DFT results

DFT-PBE gives K2NaLiTa4O12 (Amm2, No. 38) (remark: doubtful: it includes the strain energy of another functional's geometry) a formation energy referenced to the Pmm2 phases of KLiTa2O6 and KNaTa2O6 of 1.341 meV per atom.
DFT-r2SCAN predicts that InAlS3 (R3c, No. 161) has a second-order elastic constant C44 of 33.96 GPa, a Γ-point frequency of the computational cell's topmost phonon branch of 369.1 cm-1, a polycrystalline Poisson's ratio ν (Hill average) of 0.306, a speed of sound (longitudinal, polycrystalline) of 6.001 km s⁻¹, a polycrystalline shear wave velocity of 3.172 km s⁻¹ and a θ_D^el of 391.8 K.
DFT-PBE gives MgLaGa (P-62m, No. 189) a compression modulus of 50 GPa.
DFT-PBE predicts that the Zn3Ge (100) surface (I4/mmm, No. 139) (8.1 Å film) has a surface energy σ of 0.53 J m⁻².